Simulation summary

[BEEF-vdW on rescaled rev-vdW-DF2 geometries] N at a subsurface interstitial site of Al-terminated NiAl(100), 1.5 N/nm², most stable site at a depth of 2.15–4.3 Å (remark: the same calculation in rev-vdW-DF2 missed its lab check on pure metals; the clean slab may be magnetic): absorption energy (N taken from gaseous NH3 minus 3/2 H2, negative if exothermic) = 2.40 eV